Simulation summary

DD-PBE0 on HSE06 geometries gives iron substituting for gallium next to silicon substituting for gallium in wurtzite GaN (charge +1, spin 5/2, about C1 symmetry, nucleus: Ga with 4 N at 1.94 to 1.96 Å, 3.18 Å from the atom with the most spin) a ⁶⁹Ga quadrupole coupling constant of 5.56 MHz and a Voronoi atomic spin population ρ of 0.010 electrons.
DFT-HSE06 predicts that indium substituting for gallium next to a vacancy on the gallium sublattice in β-Ga2O3 (space group C2/m) (charge -1, spin 1, on the Ga site with 4 O at a mean 1.84 Å and the Ga site with 6 O at a mean 2.00 Å, about Cs symmetry, nucleus: Ga with 6 O at 1.92 to 2.10 Å, 8.52 Å from the atom with the most spin, mean of 2 alike) has a ⁶⁹Ga quadrupole coupling constant of 12.4 MHz, a η of 0.17, a Voronoi atomic spin population ρ of -0.006 electrons, a l = 0 projected spin population in the atom's PAW sphere of -0.005 electrons, an integrated p spin density inside the atomic PAW sphere of -0.007 electrons and an atomic d spin population ρ_d (PAW sphere) of 0.002 electrons.